Calculated properties

* gas-phase ion-pair dissociation e⁻ + AlCl2(NSi2H6) → AlCl(NSi2H6)⁺ (rearranged) + Cl⁻ + e⁻: CCSD(T)//ωB97X-D3(BJ) (remark: not checked against measurements) thermochemical threshold E_th(0 K) 8.36 eV
* NCO⁻ formation from gaseous NbF4(NCO) by electron-induced ion-pair dissociation, leaving NbF4⁺: B2GP-PLYP-D3(BJ)//ωB97X-D3(BJ) (remark: not checked against measurements) thermochemical threshold E_th(0 K) 8.58 eV
* gas-phase dissociative ionization e⁻ + HfCl3(NEtMe) → HfCl2(NEtMe) + Cl⁺ + 2 e⁻: ωB97M-V//ωB97X-D3(BJ) (remark: not checked against measurements) thermochemical threshold E_th(0 K) 18.34 eV
* the gas-phase dissociative electron attachment e⁻ + HfCpBr → HfBr⁻ + Cp: ωB97M-V//ωB97X-D3(BJ) (remark: not checked against measurements; a ground state's spin is unsure; spin-contaminated) thermochemical threshold E_th(0 K) 4.13 eV
* gas-phase dissociative ionization e⁻ + Ta(NMe2)2 → Ta(NMe2)⁺ + NMe2 + 2 e⁻: B2GP-PLYP-D3(BJ)//ωB97X-D3(BJ) (remark: not checked against measurements; a ground state's spin is unsure) thermochemical threshold E_th(0 K) 10.59 eV
* the gas-phase dissociative ionization e⁻ + RuCp(CO) → RuCp + CO⁺ + 2 e⁻: PBE0-D3(BJ)//ωB97X-D3(BJ) (remark: not checked against measurements) thermochemical threshold E_th(0 K) 16.49 eV
* gas-phase dissociative ionization e⁻ + In(C5Me5)Me → InMe⁺ + C5Me5 + 2 e⁻: r2SCAN-D4//ωB97X-D3(BJ) (remark: not checked against measurements) thermochemical threshold E_th(0 K) 8.26 eV
* the gas-phase dissociative electron attachment e⁻ + Al(CH2SiMe3)Cl2 → AlCl2⁻ + CH2SiMe3: PBE0-D3(BJ)//ωB97X-D3(BJ) (remark: not checked against measurements) thermochemical threshold E_th(0 K) 1.32 eV
* gas-phase ion-pair formation e⁻ + HfCl(OEt) → HfCl⁺ + OEt⁻ + e⁻: B2GP-PLYP-D3(BJ)//ωB97X-D3(BJ) (remark: not checked against measurements; the spin-orbit correction may lower a closed shell slightly too much) thermochemical threshold E_th(0 K) 10.89 eV
* the gas-phase dissociative electron attachment e⁻ + tBuNHNH2 → (CH3)2CNHNH2⁻ (as loosely held pieces) + CH3, parent molecule: tert-butylhydrazine: r2SCAN-D4//ωB97X-D3(BJ) (remark: not checked against measurements) thermochemical threshold E_th(0 K) 1.67 eV
* gas-phase dissociative ionization e⁻ + Si(OH)(OtBu) → Si(OtBu)⁺ + OH + 2 e⁻: r2SCAN-D4//ωB97X-D3(BJ) (remark: not checked against measurements) thermochemical threshold E_th(0 K) 11.13 eV
* ion-pair dissociation of gaseous Ir(PH3) into Ir⁻ and PH3⁺ by electron impact: CCSD(T)//ωB97X-D3(BJ) (remark: not checked against measurements) thermochemical threshold E_th(0 K) 10.33 eV
* the gas-phase dissociative ionization e⁻ + TiCl2I → TiCl2 + I⁺ + 2 e⁻: r2SCAN-D4//ωB97X-D3(BJ) (remark: not checked against measurements; includes a large, rough spin-orbit shift) thermochemical threshold E_th(0 K) 13.61 eV
* gas-phase dissociative ionization e⁻ + SiMe2Ph → SiMe2 + Ph⁺ + 2 e⁻: B2GP-PLYP-D3(BJ)//ωB97X-D3(BJ) (remark: not checked against measurements) thermochemical threshold E_th(0 K) 11.44 eV
* gas-phase dissociative electron attachment e⁻ + GeCpCl3 → GeCl3 + Cp⁻: PBE0-D3(BJ)//ωB97X-D3(BJ) (remark: not checked against measurements) thermochemical threshold E_th(0 K) 0.74 eV
* e + GeHFCl → H + GeFCl+ + 2e (dissociative ionization, gas phase): CCSD(T)//ωB97X-D3(BJ) (remark: not checked against measurements) thermochemical threshold E_th(0 K) 11.92 eV
* gas-phase dissociative ionization e⁻ + MoCpBr → MoCp⁺ + Br + 2 e⁻: PBE0-D3(BJ)//ωB97X-D3(BJ) (remark: not checked against measurements) thermochemical threshold E_th(0 K) 10.47 eV
* the gas-phase ion-pair formation e⁻ + BCl(NH2) → B(NH2)⁺ + Cl⁻ + e⁻: ωB97M-V//ωB97X-D3(BJ) (remark: not checked against measurements) thermochemical threshold E_th(0 K) 9.07 eV
* e + SiFI3 → I + SiFI2+ + 2e (dissociative ionization, gas phase): PBE0-D3(BJ)//ωB97X-D3(BJ) (remark: not checked against measurements) thermochemical threshold E_th(0 K) 10.60 eV
* the gas-phase dissociative ionization e⁻ + Mo(iPr)Cl5 → MoCl5 + iPr⁺ + 2 e⁻: PBE0-D3(BJ)//ωB97X-D3(BJ) (remark: not checked against measurements) thermochemical threshold E_th(0 K) 7.80 eV
* the gas-phase dissociative ionization e⁻ + MgHCl → MgH + Cl⁺ + 2 e⁻: r2SCAN-D4//ωB97X-D3(BJ) (remark: not checked against measurements) thermochemical threshold E_th(0 K) 17.84 eV
* dissociation of an isolated SiOCl(OH) molecule into SiCl(OH) and O⁻ upon capture of a free electron: PBE0-D3(BJ)//ωB97X-D3(BJ) (remark: not checked against measurements) thermochemical threshold E_th(0 K) 4.04 eV
* Cl⁻ formation from gaseous GaCl(PH3) by electron-induced ion-pair dissociation, leaving Ga(PH3)⁺: r2SCAN-D4//ωB97X-D3(BJ) (remark: not checked against measurements) thermochemical threshold E_th(0 K) 6.59 eV
* gas-phase dissociative electron attachment e⁻ + Ga(acac) → Ga⁻ + acac, acac: acetylacetonato: CCSD(T)//ωB97X-D3(BJ) (remark: not checked against measurements; an atom's spin-orbit lowering may be too small) thermochemical threshold E_th(0 K) 4.07 eV
* the gas-phase dissociative electron attachment e⁻ + IrMeF3 → IrF3⁻ + CH3: CCSD(T)//ωB97X-D3(BJ) (remark: not checked against measurements; a ground state's spin is unsure) thermochemical threshold E_th(0 K) -0.90 eV
* gas-phase ion-pair formation e⁻ + FeCp(SiH3)(CO)2 → Fe(SiH3)(CO)2⁺ + Cp⁻ + e⁻: PBE0-D3(BJ)//ωB97X-D3(BJ) (remark: not checked against measurements; the double hybrid and the other functionals disagree) thermochemical threshold E_th(0 K) 9.50 eV
* gas-phase dissociative electron attachment e⁻ + SeH(OMe) → Se(OMe) + H⁻: ωB97M-V//ωB97X-D3(BJ) (remark: not checked against measurements) thermochemical threshold E_th(0 K) 2.16 eV
* electron-impact ion-pair formation from gas-phase Mo(C6H6)(CO) producing Mo(C6H6)⁻ and CO⁺: PBE0-D3(BJ)//ωB97X-D3(BJ) (remark: not checked against measurements) thermochemical threshold E_th(0 K) 15.64 eV
* gas-phase reaction e + CrS3 → CrS2 + S⁺ + 2e: ωB97M-V//ωB97X-D3(BJ) (remark: not checked against measurements; unsure, as CCSD(T) disagrees; spin-contaminated) thermochemical threshold E_th(0 K) 13.22 eV
* gas-phase dissociative electron attachment e⁻ + SiMeF3 → SiMeF2 + F⁻: B2GP-PLYP-D3(BJ)//ωB97X-D3(BJ) (remark: not checked against measurements) thermochemical threshold E_th(0 K) 3.64 eV
* the gas-phase dissociative ionization e⁻ + ZrHCl → ZrCl⁺ + H + 2 e⁻: r2SCAN-D4//ωB97X-D3(BJ) (remark: not checked against measurements) thermochemical threshold E_th(0 K) 9.63 eV
* the gas-phase dissociative electron attachment e⁻ + SiH2(OiPr) → SiH(OiPr) + H⁻: CCSD(T)//ωB97X-D3(BJ) (remark: not checked against measurements) thermochemical threshold E_th(0 K) 1.55 eV